Compound & Space group & System & measured & Functional & Remark & Result \\
\hline
monoclinic As$_4$Co$_3$Ni$_3$P$_2$ & Cm & neutral Ni on the As site (site 3 of 4), 24-atom supercell, referenced to the pure elements & - & MACE-MPA-0 (machine-learned potential) & - & defect formation energy 1.27 eV \\
hexagonal lithium bismuthide (Li$_3$Bi) & P6$_3$/mmc & - & Li3Bi (Fm-3m): band gap 0.7 eV (thermal gap) & DFT-HSE06 & - & calculated band gap 0.87 eV \\
orthorhombic titanium dioxide (TiO$_2$) & Pnma & (001)-oriented surface, 4.5 Å slab & bulk TiO2 (anatase, I41/amd): smallest direct gap 3.5 eV & TPSS & - & calculated minimum direct energy gap 2.347 eV \\
Al2GeSiO7 & Cm & (010) surface, 11.8 Å film & - & rigid-ion Morse (force field) & - & surface energy 2.48 J m⁻² \\
monoclinic BiSbTe$_3$ & P2$_1$/m & sheet, 1 ML & - & HSE06@PBE & - & calculated band gap 1.26 eV \\
monoclinic ordered Cs$_2$Sb$_{1.5}$P$_{1.5}$ & Cm & - & - & DFT-PBE & - & formation enthalpy -0.41 eV atom⁻¹ \\
AlGa$_2$In$_3$Se$_6$ & - & sheet & - & HSE06@PBE & doubtful & electron affinity χ 4.31 eV \\
t-tellurium & - & with +1.2% equibiaxial strain applied parallel to (0001) & unstrained Te (hexagonal, P3121): a = 4.457, c = 5.927 Å & PBE+D3(BJ) & - & lattice constant a 4.367 angstrom; c lattice constant 5.945 angstrom \\
triclinic ordered In$_{0.5}$Al$_{0.375}$Ga$_{0.125}$P$_{0.5}$As$_{0.5}$ & P1 & - & - & DFT-PBEsol & - & mean atomic volume 24.0 A^3/atom \\
rhombohedral ordered Ge$_{0.2}$Si$_{0.8}$ & R3m & neutral interstitial Si, supercell of 30 atoms, under germanium-rich conditions & - & DFT-r2SCAN & doubtful: it includes the strain energy of another functional's geometry & defect formation energy 4.16 eV \\
Sc2CS & P3m1 & (11-20) surface, 5.6 Å film & - & r2SCAN+rVV10 & doubtful: it includes the strain energy of another functional's geometry & surface energy 1.08 J m⁻² \\
monoclinic CoGe$_2$Pd & P2$_1$ & - & - & DFT (LDA) & - & DOS near E$_F$ (about ±0.2 eV) 0.530 states/eV per atom \\
AlPd & - & (110) film, t ≈ 9 Å, outermost Al atoms replaced with Ti & - & DFT-PBE & - & DOS near E$_F$ (about ±0.2 eV) 0.740 states/eV per atom \\
orthorhombic CHf$_2$Si & Imm2 & - & - & LDA+SOC & - & DOS near E$_F$ (about ±0.4 eV) 0.658 states/eV per atom \\
monoclinic ordered In$_{0.5}$Al$_{0.5}$As$_{0.5}$P$_{0.5}$ & Cm & - & - & DFT-PBEsol & - & CBM effective mass 0.10 m_e \\
tetragonal Si$_2$Sn & I4$_1$/amd & (101)-oriented surface, H-terminated 4.0 Å slab & - & PBE0 & - & calculated minimum direct energy gap 2.774 eV \\